yttrium and phosphorus co-doped Hf₀.₅Zr₀.₅O₂, monoclinic P21/c polymorph, 6.25% and 6.25% of cation sites respectively, cell and ions relaxed to zero stress, single Hf₁₄Zr₁₄Y₂P₂O₆₄ SQS cell | HSE06 hybrid DFT (remark: not checked against measurements) | ε∞ (mean): 4.20
monoclinic (P21/c) ZrO2 with Y on 6.25% of the cation sites and W on 3.12% of the cation sites, stress-free, one quasi-random Zr29Y2WO64 cell | DFT-LDA (remark: not checked against measurements) | ε∞ (mean): 5.33
P42/nmc-phase ZrO₂ containing Al on 12.5% of cation sites and compensating vacancies on 3.12% of O sites, with the dopants grouped on neighbouring sites, Zr₂₈Al₄O₆₂ cell at its equilibrium lattice parameters | r2SCAN+rVV10 (remark: not checked against measurements) | ε∞ (mean): 4.80
monoclinic (P21/c) HfO2 with La on 12.5% of the cation sites and Mo on 6.25% of the cation sites, stress-free, one quasi-random Hf26La4Mo2O64 cell | DFT (PBEsol) (remark: not checked against measurements; the monoclinic phase is strongly distorted) | ε∞ (mean): 5.16
Pca21 Hf₀.₅Zr₀.₅O₂ with N replacing 3.12% of the anions and F replacing 3.12% of the anions, cell and ions relaxed to zero stress, single Hf₁₆Zr₁₆O₆₀N₂F₂ SQS cell | DFT (PBEsol) (remark: not checked against measurements) | ε∞ (mean): 5.36
vacancy-compensated Y-doped Hf₀.₂₅Zr₀.₇₅O₂ (monoclinic, P21/c) with 6.25% Y on cation sites and 1.56% vacancies on O sites, cell and ions relaxed to zero stress, single Zr₂₃Hf₇Y₂O₆₃ SQS cell | DFT (PBEsol) (remark: not checked against measurements) | ε∞ (mean): 5.11
Hf₀.₅Zr₀.₅O₂ in the tetragonal P42/nmc structure with K replacing 6.25% of the cations, charge-balanced by vacancies on 4.69% of the O sites, cell and ions relaxed to zero stress, single Hf₁₅Zr₁₅K₂O₆₁ SQS cell | DFT-LDA (remark: not checked against measurements; the tetragonal cell is distorted, and is tetragonal only on average) | ε∞ (mean): 5.15
polar orthorhombic (Pca21) Hf0.75Zr0.25O2 with Si on 3.12% of the cation sites, stress-free, one quasi-random Hf23Zr8SiO64 cell | r2SCAN+rVV10 (remark: not checked against measurements) | ε∞ (mean): 4.77